Calculated properties

gaseous Mn(triaz)2, triaz: 1,3-diisopropyltriazenido by PBE0-D3(BJ) => Mn-N bond distance, center to ligand 2.100 Å, IAO partial charge of the central Mn atom 1.20 e, QTAIM atomic charge q(Mn) at the central atom 1.41 e
gaseous Mn(iPr-amd)⁺, sextet, cation of: (N,N'-diisopropylacetamidinato)manganese by ωB97X-D3(BJ) => r(Mn-N) (center to ligand) 1.982 Å, θ(N–Mn–N) 69 °